bare RuAl(110) surface, surface Al atom (bonded to 6 Ru and 2 Al, and to F of the adsorbate; 0.1 Å above the adsorbate-free surface's top heavy atom; one of 2 alike) beside reacted XeF2 (split into Xe (on Ru), F (on Al) and F (on Al and Ru)), adsorbate coverage of 1.00 per nm²; PBEsol ΔSCF on r2SCAN+rVV10 geometries (remark: its lab check passed, but had no case like this; other products may be lower); core-level Al 2p3/2 binding-energy shift (relative to the substrate's own line) 0.62 eV